Simulation summary

Crystal & Symmetry & Case & expt. & Theory & Work function [eV] \\
\hline
Zr3NbS8 & R-3m & sheet, 2 layers & - & HSE12s & 5.48 \\
CaTi2N3 & Immm & (010) surface, 8.3 Å film & - & r²SCAN & 2.74 \\
MgGa$_{2}$SiAs$_{4}$ & I$\bar{4}$2m & (100) slab, 14.4 Å thick film & - & vdW-DF3-opt2 & 4.43 \\
hexagonal close-packed tin & - & (11$\bar{2}$0) slab, 6.7 Å thick film & Sn (I41/amd): work function 4.38 eV (average of many determinations) & HSE06 & 4.10 \\